Computed values

Cd3SnS4 (P4/mmm), neutral Sn-on-Cd antisite (site 2 of 2), 32-atom cell; HSE06; DOS near E_F (about ±0.4 eV) 0.084 states/eV per atom
Ga2Cu4ZrSc (P-6m2); GGA-PBEsol; calculated bandgap 0.00 eV